Relaxed structures from a DFT study of S on Ge's site next to Sn on Ge's site in Ge (Fd-3m)

They can include metastable forms and reference structures, such as a clean host or a free molecule. Learned potentials proposed many of the starting structures, and made any amorphous part.

A periodic cell (Ge254SSn, charge +2), relaxed in HSE06:
256
Lattice="-11.372 11.372 11.372 11.372 -11.372 11.372 11.372 11.372 -11.372" pbc="T T T"
Ge 9.937 9.955 -7.113
Ge 7.111 12.781 -7.113
Ge 14.216 5.682 -5.683
Ge 5.691 8.535 -5.693
Ge 11.379 8.534 -5.691
Ge 8.532 11.375 -5.681
Ge 5.69 14.222 -5.691
Ge 12.791 4.264 -4.265
Ge 4.27 7.114 -4.272
Ge 9.95 7.112 -4.271
Ge 15.634 7.107 -4.264
Ge 7.107 9.95 -4.264
Ge 4.269 12.794 -4.271
Ge 9.949 12.792 -4.254
Ge 4.263 18.478 -4.264
Ge 12.792 9.935 -4.246
Ge 7.092 15.636 -4.246
Ge 5.72 5.699 -2.874
Ge 8.535 2.846 -2.845
Ge 11.373 5.69 -2.847
Ge 17.051 5.682 -2.841
Ge 8.535 8.534 -2.846
Ge 14.217 8.517 -2.831
Ge 5.69 11.379 -2.846
Ge 2.846 14.216 -2.847
Ge 5.674 17.06 -2.831
Ge 2.839 19.895 -2.841
Ge 4.321 4.27 -1.454
Ge 12.79 1.423 -1.42
Ge 9.953 4.267 -1.424
Ge 15.625 4.266 -1.424
Ge 7.117 7.112 -1.424
Ge 12.79 7.103 -1.417
Ge 4.268 9.96 -1.424
Ge 9.951 9.951 -1.419
Ge 1.423 12.797 -1.424
Ge 7.108 12.795 -1.419
Ge 4.26 15.634 -1.417
Ge 1.422 18.469 -1.424
Ge 2.921 5.765 -0.124
Ge 2.85 -0.01 0.044
Ge 8.535 -0.002 0.003
Ge 5.705 2.844 0.001
Ge 11.371 2.845 0.002
Ge 17.038 2.842 -0.001
Ge 8.535 5.689 -0.003
Ge 14.209 5.685 0.004
Ge 0.001 8.549 0.001
Ge 5.697 8.54 -0.008
Ge 11.372 8.529 0
Ge 2.845 11.379 -0.003
Ge 8.531 11.375 -0.001
Ge 0.001 14.215 0.002
Ge 5.685 14.215 0
Ge 2.842 17.053 0.004
Ge 12.791 -1.422 1.421
Ge 18.475 -1.425 1.433
Ge 4.321 1.39 1.426
Ge 9.953 1.419 1.424
Ge 15.625 1.42 1.423
Ge 7.121 4.266 1.423
Ge 12.79 4.267 1.424
Ge 18.446 4.268 1.425
Ge 4.28 7.123 1.426
Ge 9.952 7.108 1.422
Ge 15.63 7.11 1.421
Ge 1.423 9.964 1.423
Ge 7.112 9.956 1.422
Ge -1.424 12.797 1.424
Ge 4.265 12.796 1.422
Ge 1.423 15.633 1.424
Ge -1.424 18.469 1.423
Ge 4.266 18.473 1.421
Ge 1.424 21.289 1.425
Ge 21.261 1.361 1.46
Sn 1.459 4.302 1.459
Ge 14.216 -2.84 2.839
Ge 11.373 -0.004 2.846
Ge 17.051 0.002 2.839
Ge 8.535 2.84 2.846
Ge 14.209 2.847 2.842
Ge 5.69 5.681 2.838
Ge 11.37 5.689 2.846
Ge 2.837 8.534 2.838
Ge 8.527 8.526 2.839
Ge -0.003 11.379 2.846
Ge 5.682 11.37 2.839
Ge 11.37 11.37 2.837
Ge -2.847 14.216 2.847
Ge 2.845 14.214 2.846
Ge 8.527 14.213 2.837
Ge 0.003 17.053 2.842
Ge -2.841 19.895 2.839
Ge 0.044 -0.01 2.85
Ge 5.72 -0.031 2.855
Ge 2.921 2.719 2.922
Ge 17.043 5.698 2.855
Ge -0.124 5.765 2.922
Ge 2.854 19.886 2.855
Ge 4.27 -1.429 4.271
Ge 9.95 -1.428 4.269
Ge 15.634 -1.421 4.263
Ge 1.426 1.39 4.322
Ge 7.117 1.419 4.269
Ge 12.79 1.426 4.26
Ge -1.454 4.27 4.322
Ge 4.28 4.269 4.28
Ge 9.952 4.265 4.265
Ge 15.63 4.264 4.267
Ge -4.273 7.114 4.271
Ge 1.426 7.123 4.28
Ge 7.107 7.107 4.264
Ge 12.794 7.11 4.267
Ge 9.95 9.947 4.258
Ge -1.424 9.96 4.269
Ge 4.264 9.95 4.264
Ge -4.272 12.794 4.269
Ge 1.421 12.796 4.265
Ge 7.104 12.794 4.258
Ge -1.417 15.634 4.26
Ge 4.266 15.638 4.267
Ge -4.265 18.478 4.263
Ge 1.421 18.473 4.267
Ge 5.691 -2.85 5.691
Ge 11.379 -2.848 5.691
Ge 2.855 -0.031 5.72
Ge 8.535 -0.003 5.691
Ge 14.217 0.012 5.674
Ge 0.001 2.844 5.706
Ge 5.697 2.835 5.697
Ge 11.372 2.843 5.686
Ge -2.875 5.699 5.72
Ge 2.837 5.681 5.691
Ge 8.527 5.682 5.683
Ge 14.21 5.687 5.689
Ge -5.694 8.534 5.691
Ge -0.008 8.54 5.697
Ge 5.681 8.524 5.681
Ge 11.365 8.529 5.686
Ge -2.847 11.379 5.691
Ge 2.839 11.37 5.683
Ge 8.517 11.361 5.671
Ge -5.692 14.222 5.691
Ge 0 14.215 5.686
Ge 5.686 14.209 5.686
Ge -2.832 17.06 5.674
Ge 7.103 -7.096 7.104
Ge 9.937 -4.27 7.112
Ge 7.107 -1.421 7.107
Ge 12.792 -1.403 7.092
Ge 4.268 1.419 7.117
Ge 9.951 1.424 7.108
Ge 1.423 4.266 7.121
Ge 7.112 4.265 7.113
Ge 12.793 4.263 7.107
Ge -1.424 7.112 7.117
Ge 4.264 7.107 7.107
Ge 9.95 7.101 7.104
Ge 7.103 9.946 7.103
Ge -4.264 9.95 7.107
Ge 1.422 9.956 7.113
Ge -7.113 12.781 7.112
Ge -1.419 12.795 7.108
Ge 4.257 12.794 7.104
Ge 9.946 12.789 7.076
Ge -4.246 15.636 7.092
Ge 14.222 -8.484 8.519
Ge 11.416 -5.679 8.519
Ge 8.532 -2.838 8.532
Ge 14.227 -2.809 8.498
Ge 0.002 -0.002 8.535
Ge 5.69 -0.003 8.536
Ge 11.374 0.006 8.527
Ge -2.845 2.846 8.535
Ge 2.845 2.84 8.536
Ge 8.531 2.842 8.532
Ge -0.003 5.689 8.536
Ge 5.682 5.682 8.527
Ge 11.37 5.68 8.527
Ge -2.847 8.534 8.536
Ge 2.839 8.526 8.527
Ge 8.517 8.514 8.517
Ge 11.328 11.35 8.506
Ge -5.681 11.375 8.532
Ge -0.002 11.375 8.532
Ge 5.67 11.361 8.517
Ge 2.837 14.213 8.527
Ge 8.506 14.172 8.507
Ge 9.889 -7.069 9.889
Ge 7.111 -4.27 9.938
Ge 12.798 -4.207 9.918
Ge 9.949 -1.411 9.949
Ge 9.946 9.919 9.946
Ge -7.113 9.955 9.938
Ge -4.254 12.792 9.949
Ge 7.075 12.789 9.946
Ge 4.269 -1.428 9.951
Ge 1.423 1.419 9.954
Ge 7.108 1.424 9.952
Ge -1.424 4.267 9.954
Ge 4.265 4.265 9.953
Ge 9.952 4.262 9.952
Ge -4.272 7.112 9.951
Ge 1.421 7.108 9.953
Ge 7.104 7.101 9.951
Ge 4.257 9.947 9.951
Ge -1.42 9.951 9.952
S 11.292 -8.608 11.293
Ge 8.506 11.35 11.328
Ge 8.518 -5.679 11.416
Ge 5.69 -2.848 11.379
Ge 2.846 -0.004 11.373
Ge 8.527 0.006 11.375
Ge 0.001 2.845 11.372
Ge 5.685 2.843 11.372
Ge -2.847 5.69 11.373
Ge 2.845 5.689 11.371
Ge 8.527 5.68 11.37
Ge -5.692 8.534 11.379
Ge 0 8.529 11.372
Ge 5.686 8.529 11.366
Ge 11.371 8.51 11.371
Ge 2.837 11.371 11.37
Ge 9.918 -4.207 12.798
Ge 1.421 -1.422 12.791
Ge 7.092 -1.403 12.793
Ge -1.42 1.423 12.791
Ge 4.26 1.426 12.791
Ge -4.266 4.264 12.791
Ge 1.423 4.267 12.79
Ge 7.107 4.263 12.793
Ge -1.417 7.103 12.791
Ge 4.266 7.11 12.795
Ge -4.246 9.935 12.793
Ge 8.518 -8.484 14.222
Ge 2.838 -2.84 14.216
Ge 8.497 -2.809 14.228
Ge 5.674 0.012 14.217
Ge 2.842 2.847 14.21
Ge -5.684 5.682 14.216
Ge 0.003 5.685 14.21
Ge 5.689 5.687 14.211
Ge -2.832 8.517 14.217
Ge 4.263 -1.421 15.635
Ge 1.422 1.42 15.626
Ge -1.424 4.266 15.626
Ge 4.266 4.264 15.63
Ge -4.265 7.107 15.635
Ge 1.421 7.11 15.63
Ge -0.001 2.842 17.039
Ge 2.854 5.698 17.043
Ge 2.839 0.002 17.052
Ge -2.841 5.682 17.052
Ge 1.424 4.268 18.446
Ge 1.432 -1.425 18.476
Ge 1.46 1.36 21.261

A periodic cell (Ge254SSn), relaxed in r2SCAN:
256
Lattice="-11.352 11.352 11.352 11.352 -11.352 11.352 11.352 11.352 -11.352" pbc="T T T"
Ge 9.939 12.681 -9.843
Ge 8.517 8.513 -8.513
Ge 11.377 11.276 -8.437
Ge 7.122 12.771 -7.124
Ge 9.929 9.884 -7.046
Ge 8.515 5.676 -5.678
Ge 5.68 8.516 -5.678
Ge 8.518 11.351 -5.675
Ge 5.693 14.193 -5.692
Ge 11.361 8.483 -5.645
Ge 7.096 4.257 -4.258
Ge 15.605 7.096 -4.257
Ge 7.094 9.937 -4.256
Ge 4.27 12.771 -4.269
Ge 9.931 7.078 -4.239
Ge 12.772 9.926 -4.244
Ge 8.518 2.84 -2.838
Ge 5.681 5.683 -2.845
Ge 11.357 5.667 -2.829
Ge 2.848 8.529 -2.843
Ge 8.515 8.517 -2.838
Ge 5.681 11.357 -2.836
Ge 2.845 14.19 -2.845
Ge 4.278 4.256 -1.418
Ge 9.936 4.254 -1.416
Ge 15.612 4.261 -1.422
Ge 7.096 7.096 -1.419
Ge 12.773 7.094 -1.415
Ge 4.261 9.939 -1.421
Ge 9.933 9.933 -1.416
Ge 1.423 12.77 -1.424
Ge 7.098 12.773 -1.419
Ge 4.26 15.606 -1.421
Ge 1.423 18.443 -1.421
Ge 2.809 5.669 -0.057
Ge 8.52 0 -0.002
Ge 14.193 0.003 -0.002
Ge 5.688 2.832 0.007
Ge 11.357 2.841 -0.002
Ge 17.037 2.844 -0.005
Ge 8.518 5.677 -0.002
Ge 14.194 5.678 0.001
Ge 5.662 8.5 -0.002
Ge 11.354 8.515 0.002
Ge 8.509 11.347 0.001
Ge 2.838 11.351 -0.002
Ge 5.678 14.189 0
Ge 2.84 17.024 -0.002
Ge 0.009 19.856 0.007
S 0.692 2.148 0.69
Ge 12.774 -1.414 1.415
Ge 18.474 -1.39 1.419
Ge 4.287 1.405 1.434
Ge 9.936 1.426 1.412
Ge 15.613 1.428 1.411
Ge 7.101 4.26 1.421
Ge 12.774 4.263 1.421
Ge 4.23 7.071 1.419
Ge 9.935 7.094 1.417
Ge 1.413 9.931 1.41
Ge 7.086 9.923 1.419
Ge -1.422 12.77 1.421
Ge 4.254 12.77 1.415
Ge 9.93 12.77 1.42
Ge 1.414 15.608 1.412
Ge -1.419 18.443 1.421
Ge 4.266 18.434 1.418
Ge 1.436 21.257 1.434
Ge 1.51 4.254 1.509
Ge 8.523 -2.839 2.838
Ge 14.194 -2.832 2.833
Ge 11.354 0.011 2.827
Ge 17.031 0.009 2.83
Ge 8.52 2.841 2.838
Ge 14.193 2.841 2.835
Ge -0.055 5.669 2.807
Ge 5.679 5.675 2.839
Ge 11.355 5.684 2.843
Ge 17.016 5.681 2.845
Ge -2.84 8.528 2.845
Ge 2.832 8.513 2.83
Ge 8.518 8.512 2.834
Ge 0 11.351 2.835
Ge 5.672 11.35 2.834
Ge -2.843 14.189 2.843
Ge 2.83 14.19 2.827
Ge 0 17.024 2.838
Ge 5.68 17.021 2.838
Ge 5.7 -0.012 2.85
Ge 2.916 2.815 2.914
Ge 2.852 19.844 2.85
Ge 9.94 -1.404 4.243
Ge 1.421 7.071 4.228
Ge 4.245 15.604 4.243
Ge 12.774 -4.248 4.253
Ge 4.265 -1.424 4.263
Ge 15.615 -1.415 4.254
Ge 1.436 1.404 4.285
Ge 7.11 1.421 4.264
Ge 12.774 1.423 4.252
Ge -1.416 4.256 4.276
Ge 4.308 4.263 4.306
Ge 9.938 4.259 4.258
Ge 15.606 4.259 4.259
Ge 7.098 7.099 4.254
Ge 12.773 7.107 4.267
Ge -1.419 9.938 4.259
Ge 4.256 9.929 4.254
Ge 9.933 9.932 4.252
Ge -4.266 12.771 4.267
Ge 1.418 12.77 4.252
Ge 7.088 12.77 4.253
Ge -1.419 15.606 4.258
Ge 1.42 18.434 4.264
Ge 8.51 -5.669 5.672
Ge 5.682 -2.841 5.68
Ge 11.351 -2.818 5.656
Ge 2.852 -0.012 5.698
Ge 8.523 0 5.677
Ge 14.194 0.005 5.67
Ge 0.009 2.832 5.686
Ge 5.709 2.831 5.707
Ge 11.356 2.838 5.675
Ge -2.843 5.683 5.679
Ge 2.841 5.675 5.677
Ge 8.516 5.677 5.674
Ge 14.187 5.675 5.678
Ge -5.676 8.516 5.678
Ge 0 8.5 5.659
Ge 5.676 8.513 5.674
Ge 11.352 8.531 5.691
Ge 8.512 11.345 5.662
Ge -2.834 11.357 5.678
Ge 2.836 11.35 5.67
Ge -5.69 14.192 5.69
Ge 0.002 14.189 5.675
Ge 5.659 14.194 5.657
Ge 2.841 17.021 5.677
Ge 12.749 -7.043 7.08
Ge 15.608 -4.252 7.09
Ge 9.931 -4.229 7.068
Ge 7.097 -1.413 7.095
Ge 12.774 -1.414 7.086
Ge -1.419 1.417 7.099
Ge 4.266 1.42 7.108
Ge 9.939 1.419 7.096
Ge -4.256 4.257 7.094
Ge 1.423 4.26 7.099
Ge 7.115 4.262 7.113
Ge 12.771 4.257 7.096
Ge -1.417 7.096 7.094
Ge 4.256 7.099 7.095
Ge 9.935 7.097 7.094
Ge -4.254 9.937 7.091
Ge 1.421 9.923 7.083
Ge 7.093 9.936 7.091
Ge -7.122 12.771 7.12
Ge -1.417 12.773 7.096
Ge 4.255 12.77 7.086
Ge 9.884 12.796 7.081
Ge 1.421 15.605 7.096
Ge 7.07 15.614 7.068
Ge 8.486 -8.473 8.485
Ge 14.161 -8.457 8.521
Ge 5.674 -5.669 8.507
Ge 11.314 -5.646 8.484
Ge 2.841 -2.839 8.521
Ge 8.51 -2.834 8.507
Ge 0 0 8.518
Ge 5.68 0 8.521
Ge 11.356 -0.001 8.513
Ge -2.836 2.84 8.515
Ge 2.84 2.841 8.518
Ge 8.525 2.835 8.523
Ge -5.676 5.676 8.513
Ge 0 5.676 8.515
Ge 5.676 5.677 8.514
Ge 11.352 5.675 8.514
Ge -8.511 8.513 8.515
Ge -2.835 8.516 8.513
Ge 2.835 8.512 8.515
Ge 8.509 8.511 8.507
Ge 0.003 11.347 8.507
Ge 5.664 11.345 8.51
Ge -5.673 11.351 8.515
Ge 11.297 11.383 8.521
Ge 2.842 14.189 8.513
Ge 7.07 -4.229 9.929
Ge 12.749 -4.242 9.882
Ge 4.245 -1.404 9.938
Ge 9.932 -1.42 9.929
Ge 1.414 1.426 9.934
Ge 7.099 1.419 9.937
Ge -1.414 4.254 9.934
Ge 4.26 4.259 9.936
Ge 9.938 4.257 9.936
Ge -4.237 7.078 9.929
Ge 1.419 7.094 9.933
Ge 7.096 7.096 9.933
Ge -7.044 9.885 9.927
Ge -1.414 9.932 9.931
Ge 4.254 9.931 9.931
Ge 9.936 9.914 9.934
Ge -9.841 12.682 9.936
Ge -4.251 12.769 9.93
Ge 1.422 12.77 9.928
Ge 7.083 12.796 9.882
Sn 10.152 -7.311 10.15
Ge 8.486 -5.646 11.311
Ge 5.659 -2.818 11.348
Ge 11.349 -2.844 11.347
Ge 11.352 2.835 11.349
Ge 8.516 5.675 11.35
Ge 5.693 8.531 11.35
Ge 8.524 11.383 11.295
Ge 2.83 0.011 11.352
Ge 8.515 -0.002 11.353
Ge 0 2.841 11.355
Ge 5.678 2.838 11.353
Ge -2.827 5.668 11.355
Ge 2.845 5.683 11.353
Ge -5.643 8.484 11.359
Ge 0.004 8.515 11.352
Ge -8.436 11.276 11.376
Ge 7.083 -7.043 12.746
Ge 9.884 -4.242 12.746
Ge 4.255 -4.248 12.772
Ge 1.418 -1.414 12.772
Ge 7.088 -1.415 12.772
Ge 4.254 1.423 12.772
Ge -4.253 4.253 12.771
Ge 1.423 4.263 12.772
Ge 7.098 4.257 12.769
Ge -1.412 7.094 12.771
Ge 4.269 7.107 12.771
Ge -4.242 9.926 12.77
Ge 8.524 -8.457 14.159
Ge 2.836 -2.832 14.192
Ge 0 0.003 14.191
Ge 5.672 0.005 14.192
Ge -2.837 2.837 14.192
Ge 2.838 2.841 14.191
Ge 0.004 5.678 14.192
Ge 5.681 5.675 14.185
Ge 7.093 -4.252 15.606
Ge 4.256 -1.415 15.613
Ge 1.413 1.428 15.611
Ge -1.42 4.261 15.61
Ge 4.261 4.259 15.604
Ge -4.255 7.096 15.603
Ge 7.094 7.095 15.605
Ge 2.832 0.009 17.029
Ge -0.003 2.844 17.035
Ge 2.848 5.681 17.014
Ge 4.256 -4.257 18.443
Ge 1.421 -1.39 18.472

A periodic cell (Ge254SSn), relaxed in HSE06:
256
Lattice="-11.372 11.372 11.372 11.372 -11.372 11.372 11.372 11.372 -11.372" pbc="T T T"
Ge 12.799 7.108 -7.107
Ge 9.979 9.943 -7.134
Ge 14.218 5.685 -5.685
Ge 11.382 8.525 -5.688
Ge 8.565 11.362 -5.722
Ge 4.27 7.101 -4.27
Ge 9.985 7.073 -4.273
Ge 7.207 9.85 -4.347
Ge 4.26 18.469 -4.26
Ge 7.067 15.629 -4.212
Ge 3.035 14.023 -2.961
Ge 8.577 8.481 -2.851
Ge 8.528 2.841 -2.842
Ge 5.686 5.682 -2.842
Ge 11.392 5.665 -2.842
Sn 5.714 11.344 -2.829
Ge 5.63 17.045 -2.791
Ge 2.839 19.894 -2.839
Ge 7.109 1.42 -1.418
Ge 4.265 4.262 -1.418
Ge 9.946 4.266 -1.423
Ge 15.636 4.267 -1.427
Ge 7.103 7.113 -1.428
Ge 12.791 7.111 -1.423
Ge 9.944 9.954 -1.428
Ge 1.441 12.905 -1.429
Ge 4.152 15.616 -1.429
Ge 1.414 18.479 -1.413
Ge 4.112 9.915 -1.347
Ge 7.143 12.946 -1.347
Ge 8.533 -0.002 0.004
Ge 5.69 2.843 0.004
Ge 11.369 2.843 -0.004
Ge 17.061 2.846 -0.01
Ge 2.842 5.685 0.002
Ge 8.524 5.691 0.001
Ge 14.214 5.688 -0.004
Ge -0.006 8.533 0.006
Ge 5.676 8.542 -0.004
Ge 11.367 8.533 0.001
Ge 2.757 11.421 0.032
Ge 8.515 11.381 -0.004
Ge -0.021 14.221 0.023
Ge 5.637 14.301 0.033
Ge 2.836 17.078 0.023
Ge 0 19.905 -0.002
Ge 7.108 -1.42 1.424
Ge 4.267 1.421 1.421
Ge 9.958 1.422 1.426
Ge 15.641 1.416 1.403
Ge 1.421 4.263 1.423
Ge 7.113 4.263 1.426
Ge 12.786 4.271 1.412
Ge 4.262 7.109 1.423
Ge 9.949 7.108 1.422
Ge 15.636 7.099 1.426
Ge 12.794 9.944 1.427
Ge 1.396 9.955 1.448
Ge 7.095 9.962 1.422
Ge -1.434 12.796 1.437
Ge 4.26 12.797 1.422
Ge 1.41 15.647 1.429
Ge -1.419 18.476 1.417
Ge 8.533 -2.839 2.846
Ge 0.021 0 2.825
Ge 5.689 0.002 2.846
Ge 17.069 -0.012 2.809
Ge 2.846 2.843 2.842
Ge 14.216 2.842 2.815
Ge 0 5.69 2.845
Ge 5.688 5.687 2.843
Ge 11.371 5.686 2.848
Ge -2.848 8.524 2.846
Ge 2.839 8.533 2.846
Ge 8.525 8.532 2.837
Ge 5.677 11.38 2.848
Ge 11.371 11.369 2.843
Ge 2.837 14.22 2.843
Ge 2.848 -2.834 2.852
Ge 11.384 -0.002 2.851
Ge 8.54 2.844 2.852
Ge 17.06 5.673 2.851
Ge 14.213 8.518 2.852
Ge -0.023 11.372 2.863
Ge -2.853 14.209 2.852
Ge -0.003 17.06 2.852
Ge 15.655 -1.5 4.173
Ge 18.558 1.403 4.172
Ge 7.111 -4.25 4.277
Ge 4.266 -1.414 4.271
Ge 9.951 -1.412 4.269
Ge 1.425 1.422 4.262
Ge 7.111 1.423 4.266
Ge 12.78 1.474 4.265
Ge -1.421 4.262 4.26
Ge 4.266 4.265 4.264
Ge 9.963 4.262 4.278
Ge 15.583 4.277 4.266
Ge 1.422 7.107 4.267
Ge 7.109 7.109 4.264
Ge 12.795 7.094 4.278
Ge -1.436 9.947 4.277
Ge 4.263 9.95 4.267
Ge 9.949 9.948 4.264
Ge -4.273 12.792 4.271
Ge 1.419 12.793 4.265
Ge 7.107 12.794 4.267
Ge -1.423 15.63 4.265
Ge 4.264 15.638 4.265
Ge 14.187 -0.095 5.546
Ge 17.154 2.87 5.546
Ge 8.54 -5.672 5.687
Ge 17.067 -2.88 5.65
Ge 5.688 -2.833 5.695
Ge 11.398 -2.811 5.684
Ge 2.844 0.004 5.689
Ge 8.533 0.009 5.693
Ge 0.002 2.844 5.683
Ge 5.689 2.844 5.686
Ge 11.393 2.883 5.74
Ge -2.875 5.659 5.684
Ge 2.843 5.684 5.685
Ge 8.533 5.689 5.686
Ge 14.174 5.664 5.739
Ge -0.014 8.517 5.687
Ge 5.686 8.529 5.685
Ge 11.369 8.524 5.686
Ge -2.854 11.369 5.694
Ge 2.837 11.369 5.686
Ge 8.529 11.371 5.685
Ge -5.691 14.213 5.689
Ge 0 14.211 5.687
Ge 5.688 14.22 5.686
Ge -2.84 17.047 5.684
S 16.199 0.859 6.329
Ge 7.114 -7.1 7.106
Ge 12.794 -7.11 7.108
Ge 4.266 -4.262 7.107
Ge 9.968 -4.246 7.107
Ge 1.424 -1.421 7.108
Ge 7.112 -1.415 7.112
Ge -1.415 1.415 7.102
Ge 4.268 1.419 7.108
Ge 9.96 1.425 7.112
Ge 1.423 4.263 7.108
Ge 7.113 4.263 7.106
Ge -1.441 7.089 7.108
Ge 4.266 7.105 7.105
Ge 9.956 7.101 7.114
Ge -4.272 9.945 7.112
Ge 1.413 9.943 7.106
Ge 7.109 9.948 7.107
Ge 12.795 9.944 7.106
Ge -7.106 12.79 7.108
Ge -1.425 12.791 7.107
Ge 4.268 12.789 7.104
Ge -4.266 15.634 7.108
Ge 1.433 15.624 7.105
Ge 12.8 -1.381 7.16
Ge 12.854 4.203 7.229
Ge 5.689 -5.682 8.527
Ge 11.361 -5.696 8.526
Ge 14.184 -2.883 8.527
Ge 2.845 -2.843 8.53
Ge 8.538 -2.832 8.53
Ge 0.003 -0.001 8.531
Ge 5.688 0 8.534
Ge 2.843 2.835 8.524
Ge 8.535 2.847 8.533
Ge -2.803 2.873 8.527
Ge 0.01 5.697 8.526
Ge 5.688 5.681 8.523
Ge 11.38 5.678 8.531
Ge -2.855 8.519 8.53
Ge 2.845 8.53 8.523
Ge 8.532 8.526 8.522
Ge -5.686 11.369 8.534
Ge -0.005 11.368 8.527
Ge 5.687 11.37 8.525
Ge -8.522 14.214 8.524
Ge 2.85 14.207 8.527
Ge 8.527 14.212 8.523
Ge 11.385 0.056 8.581
Ge 9.943 -7.114 9.947
Ge 7.112 -4.258 9.945
Ge 7.112 1.419 9.95
Ge 4.268 4.251 9.938
Ge 1.427 7.115 9.947
Ge 7.11 7.103 9.942
Ge -7.106 9.945 9.949
Ge -1.428 9.945 9.945
Ge 9.954 9.947 9.942
Ge 4.265 9.95 9.943
Ge -9.937 12.789 9.937
Ge 1.418 12.793 9.945
Ge 7.107 12.792 9.943
Ge 12.767 -4.285 9.958
Ge 4.265 -1.424 9.954
Ge 9.958 -1.41 9.953
Ge 1.423 1.42 9.954
Ge -1.401 4.29 9.958
Ge 9.95 4.272 9.959
Ge -4.276 7.1 9.954
Ge 11.393 -8.526 11.348
Ge 2.84 5.665 11.349
Ge 8.527 -5.682 11.367
Ge 5.688 -2.848 11.376
Ge 2.842 -0.005 11.376
Ge 8.529 0.001 11.379
Ge 0.001 2.844 11.374
Ge 5.686 2.834 11.367
Ge -2.848 5.691 11.379
Ge 8.524 5.685 11.371
Ge -5.687 8.528 11.379
Ge -0.005 8.53 11.367
Ge 5.687 8.521 11.355
Ge -8.521 11.371 11.367
Ge 2.839 11.369 11.362
Ge 8.536 11.371 11.355
Ge 9.987 -9.96 12.754
Ge 7.112 -7.109 12.785
Ge 9.947 -4.266 12.794
Ge 7.106 -1.423 12.796
Ge -1.424 1.424 12.795
Ge 4.265 1.418 12.794
Ge -4.269 4.289 12.821
Ge 1.423 4.264 12.795
Ge 7.109 4.252 12.786
Ge -7.111 7.119 12.809
Ge -1.421 7.111 12.795
Ge 4.273 7.071 12.754
Ge -9.938 9.948 12.786
Ge 1.422 9.946 12.785
Ge 7.118 9.939 12.769
Ge 8.585 -8.524 14.155
Ge 5.683 -0.004 14.218
Ge -2.847 2.846 14.218
Ge 2.842 2.839 14.214
Ge -5.687 5.708 14.235
Ge -0.004 5.685 14.217
Ge 5.685 5.665 14.198
Ge 2.837 8.473 14.155
Ge 8.533 8.524 14.206
Ge 7.098 -4.266 15.641
Ge 4.262 -1.426 15.638
Ge 1.421 1.419 15.636
Ge -1.422 4.264 15.639
Ge 4.263 4.261 15.635
Ge 1.423 7.107 15.633
Ge 7.115 7.078 15.61
Ge 5.677 -2.848 17.065
Ge 2.842 -0.004 17.058
Ge 0.001 2.842 17.057
Ge 2.841 5.684 17.055
Ge -1.42 1.419 18.477
Ge 0.004 -0.003 19.895
